DFT (LDA) gives a 2D form of rhombohedral Se3Sn2 [#166] (2L) an E_vac − E_F of 5.27 eV.

r2SCAN+D3(BJ)-ATM+SOC predicts that the tetragonal AgHfNb(001) surface [#129] (9.6 Å slab) has an E_vac − E_F of 3.88 eV.

hybrid DFT (HSE06) gives the monoclinic Au6RhZr2(001) surface [#12] (18.7 Å slab) an E_vac − E_F of 4.62 eV.

r2SCAN+rVV10 predicts that the (10-10) surface of PdNi2 [P-3m1] (9.0 Å film) has an E_vac − E_F of 4.73 eV.

DFT-PBEsol predicts that the tetragonal Ag4HfZn5(110) surface [#123] (8.7 Å slab) has an E_vac − E_F of 4.46 eV.

HISS predicts that the tetragonal AlAsZr4(101) surface [#124] (6.3 Å slab) has an E_vac − E_F of 3.49 eV.

TM gives the (111) surface of Cu2P [Fm-3m] (9.4 Å film) an E_vac − E_F of 4.58 eV.

r2SCAN+D3(BJ)-ATM gives the (10-10) surface of BaRh2In [P63/mmc] (4.0 Å film) an E_vac − E_F of 2.67 eV.

hybrid DFT (HSE06) predicts that the tetragonal Au2GdSi2(100) surface [#139] (6.3 Å slab) has an E_vac − E_F of 4.43 eV.

hybrid DFT (HSE06) predicts that the (110) surface of Zr5RhZn4 [P4/mmm] (9.4 Å film) has an E_vac − E_F of 4.10 eV.

hybrid DFT (HSE06) gives a (0001) film of Ru2Co5 (about 14 Å thick ({111} on the underlying cubic axes), with Fe for the outermost Ru) an E_vac − E_F of 4.65 eV.

hybrid DFT (HSE06) predicts that the cubic Sb5Se8(001) surface [#216] (17.5 Å slab) (remark: doubtful: the cells may differ in a second way, such as a distortion that only some of them made, so their differences needn't come from the stated change) has an E_vac − E_F of 4.63 eV.

TM predicts that the cubic Al5Se8(001) surface [#216] (5.2 Å slab) has an E_vac − E_F of 5.76 eV.

DFT (r2SCAN) gives the orthorhombic Ba2GaSe(001) surface [#63] (9.0 Å slab) an E_vac − E_F of 2.10 eV.

r2SCAN+SOC gives the rhombohedral Al2HfSc4(0001) surface [#166] (14.5 Å slab) an E_vac − E_F of 2.89 eV.

optB88-vdW predicts that the (001) surface of HfTi5In6 [Immm] (12.6 Å film) has an E_vac − E_F of 4.24 eV.

DFT (LDA) gives the tetragonal PSe3Sn4(100) surface [#139] (5.8 Å slab) an E_vac − E_F of 4.76 eV.

DFT (r2SCAN) gives the orthorhombic Ge2La3Ni2(100) surface [#71] (8.5 Å slab) an E_vac − E_F of 3.12 eV.

DFT (LDA) gives the monoclinic AlAu3In(010) surface [#11] (8.5 Å slab) an E_vac − E_F of 4.66 eV.

DFT-PBEsol predicts that the (010) surface of LaAs2 [P21/c] (10.2 Å film) has an E_vac − E_F of 3.42 eV.

DFT-PBEsol predicts that the orthorhombic B2Ni3Pd(110) surface [#42] (3.7 Å slab) has an E_vac − E_F of 4.86 eV.

HSE12s gives the (001) surface of IrGeSe [P21] (14.2 Å film) an E_vac − E_F of 4.78 eV.

DFT (r2SCAN) predicts that the (100) surface of CaCo2SiP [I4mm] (5.7 Å film) has an E_vac − E_F of 3.93 eV.

HISS predicts that a (101) thin film of AgPt4 (thickness ≈ 10 Å, indexed as {531} in the underlying cubic cell, Ni substituted for the outermost Pt) (remark: doubtful) has an E_vac − E_F of 4.51 eV.